Within PBEsol, AgErLa₂ (I4/mmm) is found to have a ΔH_f of -0.15 eV/atom. Within r²SCAN, NaPuCO5 (P63/mmc) is found to have a ΔH_f of -2.39 eV/atom.